Relaxed structures from a DFT study of the recoil ejection of Hf from the surface of initially bare monoclinic HfO2(-111), then modified (O replaced by S: 6.9 per nm²)

They can include metastable forms, forms that only their symmetry keeps from distorting, and reference structures, such as a clean host or a free molecule. Many lattices were held, and may come from another functional. Learned potentials proposed many of the starting structures, and made any amorphous part.

A slab (36 Hf, 63 O and 9 S atoms), relaxed in r2SCAN with the first 36 atoms held:
108
Lattice="11.8704 0 0 -4.9449 11.0328 0 0 0 24" pbc="T T F"
O 7.925 3.174 2
O 2.319 6.852 2
O -3.286 10.529 2
O 10.59 0.415 2.448
O 4.985 4.093 2.448
O -0.62 7.771 2.448
O 4.385 0.5 2.553
O -1.22 4.177 2.553
O 5.045 7.855 2.553
O 8.164 0.628 2.949
Hf 9.442 2.306 2.904
O 2.559 4.306 2.949
Hf 3.837 5.984 2.904
O -3.046 7.983 2.949
Hf -1.768 9.662 2.904
O 1.771 1.988 3.136
O 8.036 5.665 3.136
O 2.431 9.343 3.136
Hf 3.791 2.556 3.16
Hf -1.815 6.234 3.16
Hf 4.451 9.911 3.16
Hf 6.25 0.095 3.445
Hf 0.579 0.316 3.425
Hf 0.645 3.773 3.445
Hf 6.844 3.994 3.425
Hf 6.91 7.45 3.445
Hf 1.239 7.671 3.425
O 5.826 2.099 3.943
O 0.221 5.776 3.943
O 6.486 9.454 3.943
O -0.571 2.208 4.154
O 5.695 5.886 4.154
O 0.089 9.564 4.154
O 8.513 3.061 4.492
O 2.908 6.738 4.492
O -2.697 10.416 4.492
O 3.706 2.838 5.142
O -1.91 6.536 5.113
O 4.425 10.251 5.12
O 6.603 0.211 5.469
O 1 3.744 5.484
O 7.278 7.513 5.504
O 0.263 0.278 5.735
O 6.499 3.937 5.749
O 0.822 7.608 5.672
Hf 5.471 2.03 6.031
Hf -0.122 5.68 6.038
Hf 6.127 9.365 6.034
Hf 0.424 9.561 6.194
Hf -0.303 2.213 6.271
O -1.391 4.081 6.309
Hf 5.964 5.926 6.317
O 4.886 7.766 6.325
O 4.278 0.38 6.422
O 9.628 1.662 6.525
Hf 8.535 3.48 6.476
O 4.055 5.357 6.525
Hf 2.862 7.19 6.455
O -1.569 9.035 6.502
Hf -2.647 10.841 6.49
Hf -2.815 7.446 6.715
Hf 8.375 0.012 6.768
Hf 2.759 3.834 6.754
O 2.431 9.216 6.76
O 1.644 5.575 6.997
O 1.788 1.811 7.145
O 8.021 5.496 7.104
O -3.981 9.289 7.235
O 7.21 1.873 7.272
O 4.522 2.955 7.611
O -1.118 6.612 7.588
O 5.207 10.264 7.626
O -0.288 2.559 8.382
O 5.928 6.181 8.44
O 8.807 3.454 8.633
O -2.445 10.862 8.717
O -3.117 7.435 8.821
O 8.173 0.02 8.875
O 2.488 3.721 8.893
S 0.295 9.121 8.868
S 2.916 7.154 9.093
Hf 1.438 1.683 9.223
Hf 7.509 1.909 9.348
Hf 7.67 5.333 9.274
O 0.01 5.212 9.353
Hf -3.773 9.354 9.352
O 5.576 1.303 9.616
Hf 4.505 3.082 9.594
Hf -1.197 6.898 9.596
O 6.197 8.765 9.623
Hf 5.092 10.54 9.644
O 0.134 0.147 9.697
O 6.487 3.686 9.683
Hf -1.274 3.621 9.758
O -2.333 5.354 10.221
Hf 5.282 7.017 10.19
Hf 1.769 5.06 10.298
Hf -0.778 10.917 10.25
O 3.195 1.663 10.359
O 6.914 6.266 10.829
Hf 1.867 8.735 10.827
S 9.399 1.683 11.009
S -2.231 9.002 11.223
S 0.639 3.07 11.343
S 4.075 4.904 11.342
S 4.176 9.047 11.596
S 0.62 6.886 11.719
S 0.829 10.514 12.039
